[r²SCAN] Ba2In2O5 (Ima2), temperature: 300, grain: 5: max. principal κ_L (300 K, BTE, r2SCAN) = 2.94 W m⁻¹ K⁻¹, κ_L (avg., isotopically pure, 300 K, r2SCAN-BTE) = 2.77 W m⁻¹ K⁻¹, Γ_4ph/Γ_total of heat-carrying phonons at 300 K (r2SCAN, BTE) = 8.1 %, Λ_50 at 300 K (phonon BTE, r2SCAN) = 45.1 nm, phononic thermal conductivity κ_ph parallel to the crystallographic a axis at 300 K from the BTE at the r2SCAN level = 2.73 W m⁻¹ K⁻¹, b-axis lattice thermal conductivity at 300 K from the Boltzmann transport equation with r2SCAN = 2.63 W m⁻¹ K⁻¹